First-principles data

[HSE06] Sr2ZnBiP (P21/m), (100) surface, ending in P over Sr, from the bulk band edges: conduction band minimum below the vacuum level = 2.5 eV
[HSE06] Ge4Se3S (Pmn21), (010) surface, ending in Ge2SeS over Ge2Se2, from the bulk band edges: conduction band minimum below the vacuum level = 3.5 eV
[r2SCAN+rVV10] Ba3SiS5 (Pnma), (100) surface, ending in Ba over S and 2 S, from the bulk band edges: conduction band minimum below the vacuum level = 1.2 eV
[r2SCAN] AgInP2O7 (P21/c), (11-1) surface, ending in 2 O (out of 5 O) over O (out of PO2), P, Ag, Ag, O, PO (out of PO2), 3 O (out of 5 O) and O, from the bulk band edges: conduction band minimum below the vacuum level = 5.1 eV
[HSE06] SmCuO2 (R-3m), (01-12) surface, ending in O over SmCu, from the bulk band edges (remark: 4f levels left out): conduction band minimum below the vacuum level = 1.6 eV
[r2SCAN] hexagonal RbMg(CO3)F (No. 189), (11-20) facet, top layer 2 Rb, then 2 O, from the bulk band edges: conduction band minimum below the vacuum level = -1.1 eV
[r2SCAN] tetragonal V4Co5Sb5 (No. 82), (312) facet, top layer CoSb, then V4Co3Sb4, from the bulk band edges: conduction band minimum below the vacuum level = 3.9 eV
[r2SCAN+rVV10] monoclinic Bi3SbS6 (No. 11), (10-2) facet, top layer S, then SbS, from the bulk band edges: conduction band minimum below the vacuum level = 4.6 eV
[r2SCAN+rVV10] K3AuO (Pm-3m), (100) surface, ending in half a plane of KAu over K2O, from the bulk band edges: conduction band minimum below the vacuum level = 2.0 eV
[r2SCAN+U] monoclinic SrV3O8 (No. 12), (101) facet, top layer 2 O, then 2 O and V, from the bulk band edges: conduction band minimum below the vacuum level = 5.5 eV
[r2SCAN+U] triclinic CuNi9O10 (No. 2), (10-3) facet, top layer CuNi9O10, then CuNi9O10, from the bulk band edges: conduction band minimum below the vacuum level = 3.6 eV
[HSE06] trigonal W3Se2S4 (No. 156), (0001) facet, top layer S, then W, S, S, W, S and Se, from the bulk band edges: conduction band minimum below the vacuum level = 4.1 eV
[r2SCAN] trigonal SrRuTaO6 (No. 149), (0001) facet, top layer half a layer of Sr, then 3 O, from the bulk band edges: conduction band minimum below the vacuum level = 2.6 eV
[r2SCAN] orthorhombic DyAlO3 (dysprosium orthoaluminate) (No. 62), (110) facet, top layer O, then half a layer of O and Dy, from the bulk band edges (remark: 4f levels left out): conduction band minimum below the vacuum level = 0.7 eV
[r2SCAN] wolframite-type gallium orthotantalate, (011) facet, top layer O, then Ga, from the bulk band edges: conduction band minimum below the vacuum level = 3.2 eV
[HSE06] monoclinic SrZnTi2O6 (No. 15), (010) facet, top layer Zn, then 2 O and Sr, from the bulk band edges: conduction band minimum below the vacuum level = 1.8 eV
[r2SCAN+rVV10] orthorhombic Ba2LaAlTe5 (No. 36), (100) facet, top layer Ba2LaAlTe5, then Ba2LaAlTe5, from the bulk band edges: conduction band minimum below the vacuum level = 3.4 eV
[r2SCAN] Y2Cu2O5 (Pna21), (001) surface, ending in half a plane of O over Cu, from the bulk band edges: conduction band minimum below the vacuum level = 4.2 eV
[r2SCAN] monoclinic ordered GeTe0.5S0.5 (No. 11), (10-1) facet, top layer Ge, then Te, from the bulk band edges: conduction band minimum below the vacuum level = 3.9 eV
[HSE06] orthorhombic Ba3BPS7 (No. 62), (102) facet, top layer 2 S, then Ba2S2, from the bulk band edges: conduction band minimum below the vacuum level = 2.2 eV
[r2SCAN] orthorhombic Pt3V2S8 (No. 55), (100) facet, top layer S, then Pt, S, S, V and S, from the bulk band edges: conduction band minimum below the vacuum level = 5.1 eV
[r2SCAN] hexagonal CsV3O6(SeO3)2 (No. 173), (10-10) facet, top layer O, then half a layer of O, half a layer of O and CsVSe, from the bulk band edges: conduction band minimum below the vacuum level = 5.1 eV
[HSE06] tetragonal AgCuCdSiSe4 (No. 82), (001) facet, top layer Ag (out of AgCu), then 2 Se, from the bulk band edges: conduction band minimum below the vacuum level = 3.9 eV
[r2SCAN] double perovskite Ba2MgWO6 (Fm-3m), (100) surface, ending in O over 2 Ba, from the bulk band edges: conduction band minimum below the vacuum level = 0.9 eV
[r2SCAN] dehydrated dioptase (copper(II) metasilicate), (10-11) facet, top layer Cu, then 2 O, from the bulk band edges: conduction band minimum below the vacuum level = 4.8 eV
[HSE06] monoclinic SrAg2NiF6 (No. 14), (001) facet, top layer 2 F, then SrNi, from the bulk band edges: conduction band minimum below the vacuum level = 2.9 eV
[r2SCAN+rVV10] tetragonal MgCdSn2P4 (No. 82), (001) facet, top layer half a layer of P, then MgSn, from the bulk band edges: conduction band minimum below the vacuum level = 4.2 eV
[r2SCAN+rVV10] monoclinic C13H14Cl2N2Zn (No. 11), (001) facet, top layer Cl, then 2 H, from the bulk band edges: conduction band minimum below the vacuum level = 3.3 eV
[HSE06] triclinic BaMnP2O7 (No. 2), (001) facet, top layer BaO, then PO2, from the bulk band edges: conduction band minimum below the vacuum level = 0.5 eV
[r2SCAN] monoclinic SrGa2As2 (No. 10), (001) facet, top layer Ga, then As and Sr, from the bulk band edges: conduction band minimum below the vacuum level = 2.9 eV
[HSE06] orthorhombic Y3MoO7 (No. 20), (001) facet, top layer Y2O3, then 2 O, from the bulk band edges: conduction band minimum below the vacuum level = 2.3 eV
[r2SCAN+U] monoclinic BiMnGeO5 (No. 15), (100) facet, top layer O, then O and BiMnGeO, from the bulk band edges: conduction band minimum below the vacuum level = 4.7 eV